{"formula": "thermal ALD, film: Mo3Si, starting surface: Mo3Si(110), Si-terminated, pulse sequence: MoO2Cl2, Si2Cl6, H2", "case": "doses: 10 Pa for 2 s then 100 Pa for 10 s then 100 Pa for 10 s, with 5 s purges", "xc": "a mean-field microkinetic model on rev-vdW-DF2 (worse than guessing on published processes)", "remark": "this model missed its lab check; some by-products' volatility is assumed; saturation is unsure, as dense layers rebuild the surface; self-limited growth, off the film's composition, with solid SiO2 favoured; the amount may depend on the film's assumed reach; the cycles swing, perhaps falsely, and their mean is taken", "net Mo atom uptake per ALD cycle at 400 °C [atoms/nm²]": 4.1, "net Si atom uptake per ALD cycle at 400 °C [atoms/nm²]": 7.1}
{"formula": "AlMe2Cl adsorbed on amorphous SiO2 with 2.1 OSiMe3 and 2.1 OH per nm²", "case": "coverage 0.69 per nm², intact", "xc": "r²SCAN+rVV10", "remark": "not checked against measurements; distant slab atoms move, so it may depend on the cell's size; one small patch, and a learned potential made the glass; the surface is metastable, as it has a lower form", "adsorption energy relative to half a free dimethylaluminum chloride molecule, [AlMe2Cl]2 [eV]": -0.64}
{"formula": "MgO (magnesia)", "case": "Zn_Mg, charge state q = 0", "xc": "r²SCAN + T-matrix and Boltzmann transport", "remark": "this method missed its lab check", "lattice thermal conductivity at room temperature for a defect concentration of 1 × 10¹⁷ cm⁻³ [W/(m K)]": 53.8, "lattice thermal conductivity at room temperature for a defect concentration of 1 × 10¹⁸ cm⁻³ [W/(m K)]": 53.6, "lattice heat conductivity for 1 × 10¹⁹ defects per cubic centimeter at room temperature [W/(m K)]": 52.4, "κ_L at room temperature with 1 × 10²⁰ defects/cm³ [W/(m K)]": 45.7, "κ_L at room temperature with 1 × 10²¹ defects/cm³ [W/(m K)]": 28.5}
{"formula": "zinc-blende SiGe", "sg": "F-43m", "case": "Cr_i, ordered phase of the alloy, lowest-energy point on the hopping path", "xc": "DFT-PBEsol", "remark": "a rival form or path lies close; not checked against measurements", "one third of the trace of the isotropic elastic dipole tensor, Tr(P)/3, in the +1 charge state with the Fermi energy at the valence-band edge (positive if the defect expands the lattice) [eV]": 4.4}